DFT results

HSE06 gives a neutral H interstitial in KAt (space group Fm-3m) (32-atom cell) a calculated maximum bandgap in the neighbourhood of the Fermi energy of 2.772 eV, a calculated electronic gap between occupied and empty levels of 2.772 eV and a total magnetic moment per cell of 1 Bohr magnetons. HSE06 predicts that Sb substituting for Se in MgCd6SeTe6 (space group R3m) (1 in 4) has a calculated maximum bandgap in the neighbourhood of the Fermi energy of 0.835 eV, a calculated electronic gap between occupied and empty levels of 0.482 eV, a total magnetic moment per cell of 1 Bohr magnetons and a highest spin moment of any atom of 0.322 Bohr magnetons. HSE06 gives Al3InN2P2 (space group Pm) a calculated maximum bandgap in the neighbourhood of the Fermi energy of 0.782 eV and a calculated electronic gap between occupied and empty levels of 0.782 eV. HSE06 predicts that a neutral vacant phosphorus site (VP) (site 1 of 3) in AsGa8P7 (space group R3) (32 atoms/cell) has a calculated maximum bandgap in the neighbourhood of the Fermi energy of 0.456 eV and a calculated electronic gap between occupied and empty levels of 0.000 eV.